At the transition-state theory on HSE06-D3(BJ)//r2SCAN+rVV10 level, H2 adsorbed on β-Si3N4(0001) with 6.0 OH and 6.0 NH per nm², carrying the product of O-H* + Ru(dmpd)2 → O-Ru(dmpd)* + Hdmpd (1.50 nm² cell, gas at 10 Pa) (remark: not checked against measurements; the precursor's own reaction is doubtful; the slab has a lower form) shows a log10 of the equilibrium fractional coverage by the intact molecule at 250 °C, ignoring reactions of -8.7. At the transition-state theory on rev-vdW-DF2//r2SCAN+rVV10 level, tetrakis(dimethylamido)hafnium adsorbed on a full inhibitor layer of (dimethylamino)dimethyl(3,3,3-trifluoropropyl)silane (bound by SiMe2(C2H4CF3)(NMe2) + H* → SiC5H10F3* + C2H7N; 1.7 per nm²), less one molecule per cell, on a-HfO$_2$ (6.7 OH/nm²) (1.19 nm² supercell, gas pressure 10 Pa) (remark: not checked against measurements; one patch of a glass that a learned potential made; with estimated vibrations) shows a log10 of the equilibrium fractional coverage by the intact molecule at 250 °C, ignoring reactions of -5.7. At the transition-state theory on r2SCAN+rVV10 level, tris(cyclopentadienyl)lanthanum adsorbed on a full inhibitor layer of aniline (bound by aniline → C6H6N* + ½ H2; 2.7 per nm²), less one molecule per cell, on clean tungsten (110) surface (1.48 nm² supercell, gas pressure 10 Pa) (remark: not checked against measurements; with estimated vibrations) shows a log10 of the equilibrium fractional coverage by the intact molecule at 250 °C, ignoring reactions of 0.0. According to transition-state theory on optB88-vdW//r2SCAN+rVV10, bis(ethylcyclopentadienyl)ruthenium adsorbed on a full inhibitor layer of butanoic acid (bound by nPrCOOH → C4H7O2* + ½ H2; 6.1 per nm²) on clean copper (111) surface (1.48 nm² supercell, gas pressure 10 Pa) (remark: not checked against measurements; with estimated vibrations) has a log10 of the equilibrium fractional coverage by the intact molecule at 250 °C, ignoring reactions of -8.8. According to transition-state theory on r2SCAN+rVV10, bis(N,N'-diisopropylacetamidinato)cobalt adsorbed on a full inhibitor layer of (dimethylamino)trimethylsilane (bound by SiMe3(NMe2) + H* → SiC3H9* + C2H7N; 2.8 per nm²), less one molecule per cell, on a-SiO$_2$ (4.1 OH/nm²) (1.45 nm² supercell, gas pressure 10 Pa) (remark: not checked against measurements; one patch of a glass that a learned potential made; the slab has a lower form; with estimated vibrations) has a log10 of the equilibrium fractional coverage by the intact molecule at 250 °C, ignoring reactions of -9.0. According to transition-state theory on rev-vdW-DF2//r2SCAN+rVV10, tris(acetylacetonato)ruthenium adsorbed on a full inhibitor layer of (dimethylamino)trimethylsilane (bound by SiMe3(NMe2) → SiC5H14N* + ½ H2; 1.9 per nm²) on clean ruthenium (0001) surface (1.57 nm² supercell, gas pressure 10 Pa) (remark: not checked against measurements; with estimated vibrations) has a log10 of the equilibrium fractional coverage by the intact molecule at 250 °C, ignoring reactions of -8.5. According to transition-state theory on optB88-vdW//r2SCAN+rVV10, (ethylcyclopentadienyl)(pyrrolyl)ruthenium adsorbed on bare cubic-phase TaN(100) with a distortion (1.54 nm² supercell, gas pressure 10 Pa) (remark: not checked against measurements; a structure isn't fully relaxed; its electronic state is in doubt; the adsorbed molecule has a nearly broken bond; the ideal slab's distortion is peculiar to this cell) has a log10 of the equilibrium fractional coverage by the intact molecule at 250 °C, ignoring reactions of 0.0. At the transition-state theory on rev-vdW-DF2//r2SCAN+rVV10 level, (tert-butylimido)tris(dimethylamido)tantalum adsorbed on a full inhibitor layer of butanethiol (bound by BuSH → C4H9S* + ½ H2; 5.9 per nm²) on clean molybdenum (110) surface (1.54 nm² supercell, gas pressure 10 Pa) (remark: not checked against measurements; with estimated vibrations) shows a log10 of the equilibrium fractional coverage by the intact molecule at 250 °C, ignoring reactions of -11.5. According to transition-state theory on r2SCAN+rVV10, bis(ethylcyclopentadienyl)ruthenium adsorbed on a full inhibitor layer of ethanethiol (bound by EtSH → C2H5S* + ½ H2; 5.0 per nm²), less one molecule per cell, on TiN (100), bare (1.78 nm² supercell, gas pressure 10 Pa) (remark: not checked against measurements; with estimated vibrations) has a log10 of the equilibrium fractional coverage by the intact molecule at 250 °C, ignoring reactions of -5.8. At the transition-state theory on HSE06-D3(BJ)//r2SCAN+rVV10 level, tricarbonyl(trimethylenemethane)ruthenium adsorbed on a full inhibitor layer of butanethiol (bound by BuSH + OH* → C4H9S* + H2O; 4.1 per nm²) on amorphous MoO$_3$ with an OH density of 4.1 nm⁻², as a model of native Mo oxide (1.46 nm² supercell, gas pressure 10 Pa) (remark: not checked against measurements; one patch of a glass that a learned potential made; with estimated vibrations) shows a log10 of the equilibrium fractional coverage by the intact molecule at 250 °C, ignoring reactions of -7.2. According to transition-state theory on r2SCAN+rVV10, tricarbonyl(2,3-dimethylbutadiene)ruthenium adsorbed on amorphous Si$_2$N$_2$O with surface coverages of 1.7 nm⁻² for NH$_2$, 3.4 nm⁻² for OH and 3.4 nm⁻² for NH (1.18 nm² supercell, gas pressure 10 Pa) (remark: not checked against measurements; one patch of a glass that a learned potential made; the slab has a lower form) has a log10 of the equilibrium fractional coverage by the intact molecule at 250 °C, ignoring reactions of -7.5. At the transition-state theory on ωB97M-V//r2SCAN+rVV10 level, bis(ethylcyclopentadienyl)ruthenium adsorbed on amorphous Al$_2$O$_3$ surface with 7.2 F atoms per nm² (1.11 nm² supercell, gas pressure 10 Pa) (remark: not checked against measurements; one patch of a glass that a learned potential made; the slab has a lower form) shows a log10 of the equilibrium fractional coverage by the intact molecule at 250 °C, ignoring reactions of -2.0.